First-principles data

FCN → CN + F (gas phase), parent molecule: cyanogen fluoride by ωB97M-V//ωB97X-D3(BJ) (remark: not checked against measurements) → bond dissociation energy at 0 K 5.51 eV
SiO2 (amorphous, dried, strained and exposed Si, free OH: 1.4/nm²), surface O atom (bonded to Si, and to Al of the adsorbate; 0.9 Å below the adsorbate-free surface's top heavy atom) beside reacted AlEt3 (split into C4H10Al (on O) and C2H5 (on Si)), θ = 0.69 nm⁻² by r2SCAN on r2SCAN+rVV10 geometries (remark: one small patch, and a learned potential made the glass; the surface is metastable, as it has a lower form; other products may be lower) → Bader charge of O (ground state) -1.62 e, Bader charge of O (with the core hole, counting its charge) -0.90 e
reaction hfac* + O* → CF3C(O)CC(CF3)O* + OH* on Ir(211), hfac: hexafluoroacetylacetonate by rev-vdW-DF2 (remark: not checked against measurements) → reaction energy (each species adsorbed separately) 0.02 eV
bare Mo(110), reaction Si(OH)(OtBu)3 → Si(OH)(OtBu)2* + OtBu* (Si(OH)(OtBu)3 = tris(tert-butoxy)(hydroxy)silane), 1.12 nm² cell, gas at 10 Pa by transition-state theory on rev-vdW-DF2//r2SCAN+rVV10 (remark: this method missed its lab check on sticking probabilities; crowded by its periodic images; the adsorbed molecule has a nearly broken bond; with estimated vibrations) → log10 of the net rate per site in s⁻¹, ignoring competing reactions (150 °C) 4.2, log10 of the net rate per site in s⁻¹, ignoring competing reactions (250 °C) 4.2, log10 of the net rate per site in s⁻¹, ignoring competing reactions (350 °C) 4.1, log10 of the net rate per site in s⁻¹, ignoring competing reactions (450 °C) 3.6
W(110), with half a layer of O in threefold hollows (2×1), reaction BuSH → SBu* + H* (by S-H scission, on the surface's metal atoms; BuSH = butanethiol), 1.13 nm² cell by r2SCAN+rVV10 → S-H distance at the transition state (a bond that the reaction breaks) 1.48 Å, lower bound on the transition state's imaginary frequency 545 cm-1, zero-point correction to the transition-state energy (relative to the separated reactants) -0.07 eV
gas-phase dissociative ionization e⁻ + CF2=CFCH=CH2 → CH2CCFCF2 + H⁺ + 2 e⁻, parent molecule: 1,1,2-trifluoro-1,3-butadiene by ωB97M-V//ωB97X-D3(BJ) → thermochemical threshold energy at 0 K 17.90 eV
reactant complex of the gas-phase oxidative addition Ru(Me-amd)2(CO) + HCl → RuH(Me-amd)2Cl(CO), singlet; Me-amd: N,N'-dimethylacetamidinate by PW6B95-D3(BJ)//ωB97X-D3(BJ) (remark: not checked against measurements) → enthalpy at 298 K relative to the separated reactants -21.7 kJ/mol
amorphous 4:2:3 indium-gallium-zinc oxide, O atom (bonded to 3 In and 1 Zn; 3.67 Å from the defect) at an O vacancy (charge +2; the missing O was bonded to 1 In, 1 Ga and 1 Zn; nearest metals Zn at 2.0 Å, Ga at 2.5 Å, In at 2.5 Å, Zn at 3.2 Å and Ga at 3.6 Å) by HSE06 on r2SCAN geometries (remark: such values missed their lab check; a learned potential made the glass) → quadrupole coupling C_Q of ¹⁷O 1.21 MHz
tetragonal (P42/nmc) Hf0.75Zr0.25O2 with uncompensated O vacancies on 6.25% of the O sites, stress-free, Hf24Zr8O60 SQS supercell, one configuration by r2SCAN+rVV10 → volume per cation site 32.96 Å³
wurtzite beryllium oxide in P63mc, Si(Be) defect, q = +2 by r2SCAN meta-GGA → distance from Si to O (the 3 nearest O) 1.63 Å, stretching force constant between Si and O (the 3 nearest O) 24.3 eV/Å², distance from Si to O (the 4th nearest O) 1.64 Å, stretching force constant between Si and O (the 4th nearest O) 22.5 eV/Å²
an isolated pair of neutral Li and Kr atoms, lowest electronic state found, classical scattering by the repulsive part of the potential, by centre-of-mass energy by scalar-relativistic Hartree-Fock (remark: not checked against measurements) → momentum-transfer cross section (at 100 eV) 2.09 Å², momentum-transfer cross section (at 300 eV) 0.998 Å², momentum-transfer cross section (at 1000 eV) 0.397 Å², momentum-transfer cross section (at 3000 eV) 0.143 Å²
ordered In0.125Al0.875N in Cm, Ta(Al) defect, at the 4b lattice site of an ordered alloy, with 4 nitrogen neighbours averaging 1.90 Å from the site, atoms exchanged with the pure elemental phases by r2SCAN with HSE06 band edges (remark: not checked against measurements) → formation energy with Fermi level in mid gap 1.56 eV, most stable charge with Fermi level in mid gap 2 e
gaseous WCp2, name: bis(cyclopentadienyl)tungsten by ωB97X-D3(BJ) → Hirshfeld charge on the W atom 0.20 e, Hirshfeld charge on each cyclopentadienyl ligand -0.10 e, Hirshfeld spin population on the W atom 1.59, Hirshfeld spin population on each cyclopentadienyl ligand 0.21
aluminum nitride (AlN), Si(N) defect, charge +2, spin 3/2, about C3v symmetry, nucleus: Al with 4 N at 1.86 to 1.90 Å, 4.9 Å from the atom with the most spin, mean of 6 alike by PBEsol on HSE06 geometries → quadrupole coupling eQVzz/h of ²⁷Al -3.53 MHz, net spin on the atom (in its Voronoi cell) 0.007 electrons
amorphous InGaZnO4 (cooled at 270 K/ps), O atom (bonded to 1 In, 1 Ga and 2 Zn; 3.26 Å from the defect) at interstitial H (charge -1; as a hydroxyl; nearest metals Zn at 2.4 Å, Zn at 2.4 Å, In at 2.5 Å, Ga at 2.6 Å and In at 2.6 Å) by r2SCAN meta-GGA (remark: such values missed their lab check; a learned potential made the glass; metals trap two of the electrons, and in HSE06 such forms are almost never as stable as charge +1) → quadrupole coupling C_Q of ¹⁷O -3.49 MHz, field-gradient asymmetry η 0.87
non-crystalline Ga2O3, Ga atom (neighbours O at 1.87, 1.87, 1.93, 1.96 and 2.09 Å; nearest metal Ga at 2.96 Å; 4.58 Å from the defect) at an O vacancy holding one H (charge 0; as H on metal; the missing O was bonded to 3 Ga; nearest metals Ga at 1.8 Å, Ga at 2.0 Å, Ga at 2.2 Å, Ga at 3.2 Å and Ga at 3.3 Å) by r2SCAN meta-GGA (remark: a learned potential made the glass; this form is never the stable one in HSE06) → net s spin on the atom (in its PAW sphere) 0.002 electrons, net p spin on the atom (in its PAW sphere) 0.000 electrons, net d spin on the atom (in its PAW sphere) 0.001 electrons
half-Heusler MgPtSb in F-43m by RPBE → lattice constant a 6.4056 Å; vs observed: a = 6.263 Å (filled zincblende type)
TiN(100) (clean surface), reaction [C5H7O2]* + Zr(NMe2)4 → NMe2* + [C5H7O2]Zr(NMe2)3* (Zr(NMe2)4 = tetrakis(dimethylamido)zirconium) at a full inhibitor layer of acetylacetone (enol) (bound by Hacac → C5H7O2* + ½ H2; 3.4 per nm²), lateral cell area: 1.78 nm² by rev-vdW-DF2//r2SCAN+rVV10 (remark: not checked against measurements; from a constrained structure, not a true saddle; its electronic state is in doubt) → activation barrier (from the adsorbed state) 4.26 eV
WSi2 in I4/mmm, Cu migration by the interstitial mechanism by PBEsol on r2SCAN geometries (remark: not checked against measurements; may not be converged with the cell's size) → solution energy at the highest saddle (against bulk Cu) 6.63 eV
(001) facet of monoclinic-phase HfO2, fluorinated to 7.6 bridging F per nm², surface O atom (bonded to 2 Hf, and to Hf of the adsorbate; 0.2 Å below the adsorbate-free surface's top heavy atom) beside intact adsorbed HfCl4, θ = 0.95 nm⁻² by r2SCAN on r2SCAN+rVV10 geometries (remark: one of several forms of this termination; the surface is metastable, as it has a lower form) → Bader charge of O (ground state) -1.27 e, Bader charge of O (with the core hole, counting its charge) -0.78 e
amorphous hydrogenated silicon carbide (a-SiC:H) containing 42 at.% hydrogen (Si40C44H60 model), reaction Si-CH3 + H2 → Si-H + CH4 of one molecule with one Si-CH3 bond, at one 1.88 Å bond picked as typical, with the attacked Si bonded to 4 C, and the leaving C to 3 H and 1 Si at angles of 109°, 112° and 113° to the bond, before the molecule comes by r2SCAN+rVV10 (remark: the glass is a bond-switching model) → Bader charge of the attacked Si 2.74 e, Bader charge of the leaving C -0.73 e
reaction tmeda* → CH3N(CH2)CH2CH2N(CH3)CH3* + H* on Co/Si-terminated CoSi(100), tmeda: tetramethylethylenediamine by harmonic transition-state theory on RPBE//rev-vdW-DF2 → log10 of the forward rate constant in s⁻¹ (200 °C) 4.9, log10 of the forward rate constant in s⁻¹ (300 °C) 6.3, log10 of the forward rate constant in s⁻¹ (400 °C) 7.3, log10 of the backward rate constant in s⁻¹ (300 °C, per site at unit coverages) 8.2, log10 of the reaction probability per collision from the gas (300 °C) -13.2
Al1 Mo3 in Pm-3n, Mo lattice sites left vacant at random, 6.2 defects per 100 lattice sites, i.e. 8% of the Mo sublattice by r2SCAN on PBEsol geometries → density of states at the Fermi level 0.51 states/(eV atom)
gaseous ReS3, name: rhenium trisulfide by binary-encounter-Bethe (BEB) theory on Hartree-Fock orbitals with an ωB97M-V threshold (remark: not checked against measurements; its ionization threshold is unsure; Hartree-Fock's electronic state may differ from DFT's) → total electron-impact ionization cross section at 10 eV 0.113 Å², total electron-impact ionization cross section at 12 eV 0.823 Å², total electron-impact ionization cross section at 15 eV 2.83 Å², total electron-impact ionization cross section at 20 eV 6.54 Å², total electron-impact ionization cross section at 30 eV 10.9 Å², total electron-impact ionization cross section at 50 eV 14.0 Å²